Compound & System & Method & Remark & Lowest-energy charge state with the Fermi level at the GaN valence band edge [e] & Stable charge state at the CBM of GaN [e] \\
\hline
an N vacancy near the interface of SiO2 on GaN(1-100) & 4.4 Å into the GaN from interface 2, at a site bonded to 4 Ga & HISS & one site in one model; shallow levels aren't counted & 3 & -1 \\
V_N near the Al$_2$O$_3$/GaN(0001) interface & in GaN, 4.1 Å from interface 1 (GaN (0001), Ga face, against Al$_2$O$_3$), 4 Ga neighbours & TASK & one site in one model; shallow levels aren't counted & 1 & -1 \\